Calculated properties

Task: estimate the DFT-PBEsol result for CsRbNaAlH6 [F-43m].
Answer: harmonic mean of the directional hole effective masses 0.991 m₀, Voigt–Reuss–Hill shear modulus 20.33 GPa, polycrystalline Young's modulus (Hill) 48.81 GPa, max. Γ phonon freq. (computed cell) 1444 cm⁻¹, mixing energy relative to Rb2NaAlH6 and Cs2NaAlH6 in the Fm-3m structure 3.009 meV per atom and Poisson's ratio (Voigt–Reuss–Hill average) 0.200

Q: What does DFT-PBEsol give for triclinic Zn2Hg2SeS3 [#1] (with the lattice vectors of Zn2Cd2SeS3) (remark: without LO-TO splitting)?
A: The ω_max(Γ) is 329 cm⁻¹.

Q: What does hybrid DFT (HSE06) give for trigonal ordered In0.5Al0.5P [#156] (under biaxial strain of +3% in the (0001) plane)?
A: The calculated E_gap is 2.05 eV.
Measurements on In0.5Al0.5P (alloy, F-43m) find a smallest direct gap of 2.61 eV (film, 6e+17 carriers per cm³, p-type cladding layer in laser structure, photoreflectance).

Task: estimate the DFT-PBEsol result for cubic lithium magnesium platinum arsenide (LiMgPtAs) [#216].
Answer: Poisson's ratio (Voigt–Reuss–Hill average) 0.372